Computed values

Within r2SCAN+rVV10 with HSE06 band edges, IrGe4(10-11) on cubic GaN(110) (remark: this method failed a lab check: a barrier's change between two metals on one substrate) is found to have an electron barrier of 0.94 eV and a hole barrier of 2.06 eV.